Calculated properties

We ran r2SCAN+rVV10 on cubic ScPt(111) on a tetragonal neodymium oxybromide (001) substrate (remark: this method failed a lab check: work of separation) and found that its work of separation is 0.510 J/m².
We ran r2SCAN+rVV10 on orthorhombic Pd3S(110) on a cubic titanium nitride (100) substrate and found that its work of separation is 1.95 J/m², its shortest distance across is 2.04 Å and its contact potential is 2.20 eV.
We ran r2SCAN+rVV10 on Ni(001) on MoN(0001) (δ-MoN structure) and found that its work of separation is 3.91 J/m², its work of adhesion (at most twice the metal's surface energy) is 3.91 J/m², its contact angle is 70.1 degrees and its spacing is 1.17 Å.
We ran r2SCAN+rVV10 on tetragonal dimolybdenum nitride (001) on a tetragonal HgCdTe2(001) [zincblende (100)] substrate (remark: this method failed a lab check: work of separation) and found that its work of separation is 1.53 J/m².
We ran r2SCAN+rVV10 with HSE06 band edges on P63/mmc Mo2GaC(10-10) on I-42d ZnSnAs2(101) (remark: this method failed a lab check: a barrier's change between two metals on one substrate) and found that its electron barrier is 0.212 eV and its hole barrier is 0.431 eV.
When trigonal hafnium disulfide (0001) on a β-TeO3(0001) substrate is calculated with r2SCAN+rVV10, the work of separation is 1.14 J/m², the shortest distance across is 1.51 Å and the interface dipole is -0.326 eV.
When the (103) surface plane of SrCd2Ga2 [I4/mmm, #139] is calculated with r2SCAN meta-GGA, the work function is 3.6 eV.
When half-Heusler yttrium platinum antimonide (110) on an orthorhombic La2TiO5(100) substrate is calculated with r2SCAN+rVV10, the work of separation is 1.37 J/m², the shortest distance across is 2.11 Å and the interface dipole is 0.619 eV.
When cubic TmAu(110) on a cubic copper(I) bromide (110) substrate is calculated with r2SCAN+rVV10, the shortest distance across is 2.47 Å and the interface dipole is -0.941 eV.
We ran r2SCAN+rVV10 on cubic MgAu(111) on a stannite-type silver zinc tin sulfide (001) substrate and found that its shortest distance across is 2.50 Å and its interface dipole is -0.769 eV.
When tetragonal Ta2Ni(110) on a tetragonal Ba2TiSi2O8(100) substrate is calculated with r2SCAN+rVV10 (remark: this method failed a lab check: work of separation), the work of separation is 2.00 J/m².
We ran r2SCAN+rVV10 with HSE06 band edges on the hexagonal BaAgSb(11-20)/rhombohedral alumina(0001) heterojunction, lattice match 2 and found that its valence offset (film less substrate) is 4.00 eV and its conduction offset (film less substrate) is -3.84 eV.